Simulation summary

[PBEsol] zinc germanium nitride (#166): lowest Γ-point phonon frequency excluding acoustic modes (imaginary reported as negative) = 92.11 cm⁻¹
[PBEsol+D3] seleninyl fluoride (#11), at 1 GPa (remark: doubtful: it relaxed to a cell whose proportions differ from the given one's by over 8%): lowest Γ-point phonon frequency excluding acoustic modes (imaginary reported as negative) = 82.35 cm⁻¹
[HSE06] intermetallic BaPd2 (#191): lowest Γ-point phonon frequency excluding acoustic modes (imaginary reported as negative) = 61.51 cm⁻¹
[SevenNet-l3i5 (machine-learned potential)] barium zirconium selenide (BaZrSe2) (#194): lowest Γ-point phonon frequency excluding acoustic modes (imaginary reported as negative) = 50.11 cm⁻¹
[PBEsol] intermetallic PdPtAgGa (#139): lowest Γ-point phonon frequency excluding acoustic modes (imaginary reported as negative) = 82.55 cm⁻¹
[PET-MAD-S 1.6 (machine-learned potential)] strontium gallium germanide (Sr2GaGe) (#38): lowest Γ-point phonon frequency excluding acoustic modes (imaginary reported as negative) = 98.92 cm⁻¹
[HSEsol] omega-phase titanium: lowest Γ-point phonon frequency excluding acoustic modes (imaginary reported as negative) = 132.6 cm⁻¹
[HSE06] AgGaCl3Br (#1), +2% uniaxial strain along [100]: lowest Γ-point phonon frequency excluding acoustic modes (imaginary reported as negative) = 23.98 cm⁻¹
[PBEsol] Zr3Rh6Fe2Co (C2/m) (remark: not the ground state): lowest Γ-point phonon frequency excluding acoustic modes (imaginary reported as negative) = 86.57 cm⁻¹
[HSE06] intermetallic TiAu5 (#189): lowest Γ-point phonon frequency excluding acoustic modes (imaginary reported as negative) = 52.08 cm⁻¹
[AM05] 1T-palladium ditelluride: lowest Γ-point phonon frequency excluding acoustic modes (imaginary reported as negative) = 81.13 cm⁻¹
[r2SCAN] bismuth oxyselenide (#139), +3% shear strain between [001] and [110]: lowest Γ-point phonon frequency excluding acoustic modes (imaginary reported as negative) = 20.37 cm⁻¹
[rev-vdW-DF2] ordered PtSe0.5S0.5 (#69), -2.25% uniaxial strain along [100], other dimensions held: lowest Γ-point phonon frequency excluding acoustic modes (imaginary reported as negative) = 63.82 cm⁻¹
[PET-OMat-S (machine-learned potential)] yttrium indium gallium nitride (Y4InGaN6) (#10): lowest Γ-point phonon frequency excluding acoustic modes (imaginary reported as negative) = -66.35 cm⁻¹
[rVV10] BiSb3STe5 (Pm): lowest Γ-point phonon frequency excluding acoustic modes (imaginary reported as negative) = 32.42 cm⁻¹
[r2SCAN] CsRbSrTe2O8 (R3m): lowest Γ-point phonon frequency excluding acoustic modes (imaginary reported as negative) = -63.49 cm⁻¹, relative permittivity εr (electronic contribution, averaged over directions) = 2.874, n∞ (orientational average) = 1.695, birefringence Δn (ne − no) = -0.017